DFT results

Crystal, Space group, System, Method, WF [eV]
Zr4C2TeSe(10-10) surface, P-6m2, "outermost layer Se (out of Zr2Se), subsurface 2 Zr (out of Zr2Te) and 2 C", r2SCAN, 3.56
Ce4Tm11S22 (cerium thulium sulfide), C2/m, "(001) facet, outermost layer S, subsurface S and Tm", r2SCAN, 3.59
NaVS2 (sodium vanadium sulfide), R3m, "(0001) facet, outermost layer a half layer of Na, subsurface S", r2SCAN, 1.39
Ti7P4, C2/m, "(20-1) surface, ending in Ti over P", r2SCAN, 3.44
Ca4YS5 (calcium yttrium sulfide), I4/mmm, "(101) facet, outermost layer a half layer of S, subsurface Ca, S, Ca, S and Y", r2SCAN, 2.75
Hf8C5N3(0001) surface, R-3m, "outermost layer 2 N (out of CN3), subsurface 4 Hf", r2SCAN, 5.06
EuCuAs (europium copper arsenide), P6_3/mmc, "(10-11) facet, outermost layer a half layer of Eu, subsurface Cu", r2SCAN, 2.43
HfNiCuSi2, I-4m2, "(101) surface, ending in half a plane of Hf over Ni", r2SCAN, 4.00
CsCl-type TaW(111) surface, -, "outermost layer Ta, subsurface W", r2SCAN, 3.81
intermetallic MgHg2(001) surface, I4/mmm, "outermost layer Hg, subsurface Mg", r2SCAN, 4.35
SrC6, P63/mmc, "(0001) surface, ending in Sr over 6 C", r2SCAN, 3.04
LaMgAg, P-62m, "(11-21) surface, ending in Mg over Ag", r2SCAN, 3.48
niobium dioxide(110) surface, I4_1/a, "outermost layer O, subsurface O and Nb", r2SCAN, 3.81
BaNiGe (barium nickel germanide), Pnma, "(101) facet, outermost layer Ba, subsurface BaGe", r2SCAN, 1.88
intermetallic BaAuGa(201) surface, P2_13, "outermost layer Au, subsurface Au and BaGa", r2SCAN, 2.98
SrMnRhGe2 (strontium manganese rhodium germanide), I-4m2, "(101) facet, outermost layer Mn, subsurface Ge, Ge, Rh, Sr, Mn, Ge, Ge, Rh and Sr", r2SCAN, 4.19
intermetallic NpPt(110) surface, Cmcm, "outermost layer Np, subsurface Pt", r2SCAN, 2.43
Bi8Se9, R-3m, "(0001) surface, ending in Se over Bi, Se, Bi, Se, Se, Bi, Se, Bi, Se and Bi", r2SCAN+rVV10, 5.02
intermetallic V7Ga(101) surface, I4/mmm, "outermost layer Ga, subsurface V", r2SCAN, 4.61
HoMnSi (holmium manganese silicide), Pnma, "(001) facet, outermost layer Ho, subsurface Si", r2SCAN, 2.94
intermetallic La2RhBi4(001) surface, P-4m2, "outermost layer La, subsurface Bi", r2SCAN+rVV10, 2.74
ZrRu6P4 (zirconium ruthenium phosphide), P-6m2, "(20-21) facet, outermost layer P, subsurface 2 P", r2SCAN, 4.63
SrPtIn2, Cmcm, "(010) surface, ending in Sr over 2 In", r2SCAN, 2.65
tetragonal triuranium silicide(001) surface, -, "outermost layer USi, subsurface 2 U", r2SCAN, 2.99